Calculated properties

| formula | case | theory | remark | result |
|---|---|---|---|---|
| α-Al2O3 | point defect As_Al, charge -3, spin 1/2, about C1 symmetry, nucleus: O with 3 Al at 1.81 to 1.85 Å and 1 As at 1.99 Å, 1.99 Å from the atom with the most spin | r²SCAN on HSE06 geometries | this charge is never the stable one | e²qQ/h for ¹⁷O -1.45 MHz; Voronoi spin population of the atom 0.074 electrons |
| atomic Cl adsorbed on hydroxylated hexagonal La2O3(0001), with 10.0 OH per nm² | coverage 0.83 per nm² | HSE06-D3//r²SCAN+rVV10 | not checked against measurements; one of several forms of this termination; the surface is metastable, as it has a lower form | adsorption energy (negative if bound) -2.35 eV; Ead referenced to 0.5 Cl2 -1.04 eV |
| first transition structure for hydrolytic Si–N bond scission aided by H3PO4 in Si(NHSiH3)F2-NHSiH3 (a molecular model of silicon nitride) in aqueous medium | 3 further explicit waters, etchant at 1 mol/L, associative path; at this point: Si-O forms | B3LYP-D4/C-PCM | - | Si-N bond distance (bond to the leaving group) 1.712 Å; magnitude of the imaginary wavenumber 87 cm-1; forming Si–O bond distance 2.398 Å; angle between the forming bond and the leaving-group bond 79 degrees |
| bare rutile TiO2(110) | ordered monolayer of the phosphonic acid C8H19O3P (R-PO(OH)2 → RPO3H* + H*, R = octyl, H* on a surface anion), grafting density 2.61 molecules/nm², 1 per simulation cell | optB88-vdW on rev-vdW-DF2 geometries | this kind of calculation missed its lab check; sensitive to the slab's thickness; such changes were mostly too negative | ΔΦ (vacuum level shift, no band bending) -1.19 eV |